Computed values

Formula & System & Method & Remark & Result \\
\hline
Mo(110) with a (2×1) overlayer of 0.5 ML O in threefold hollow sites & reaction [C6H6N]* + MoO2Cl2 → Cl* + [C6H6N]MoO2Cl at a full inhibitor layer of aniline (bound by aniline → C6H6N* + ½ H2; 3.9 per nm²), 1.82 nm² surface unit cell & optB88-vdW//r²SCAN+rVV10 & not checked against measurements & reaction energy from the separated reactants to the adsorbed products -0.42 eV; ΔE$_{rxn}$ (separated reactants → separated products) 0.32 eV \\
hydroxylated hexagonal La2O3(0001), with 10.0 OH per nm² & reaction [C4H9S]* + HfCl4 → Cl* + [C4H9S]HfCl3 at a full inhibitor layer of butanethiol (bound by BuSH + OH* → C4H9S* + H2O; 5.8 per nm²), less one molecule per cell,, 1.20 nm² cell & HSE06-D3(BJ)//r²SCAN+rVV10 & not checked against measurements; other bonds change too; the slab has a lower form; the surface has many forms, and lower ones may exist & ΔE$_{rxn}$ (separated reactants → separated products) 0.39 eV \\